According to PBE0-1/3, In3AlGaPAs4 (C2) (-1.5% biaxial strain in the (100) plane) has a calculated minimum direct energy gap of 2.214 eV.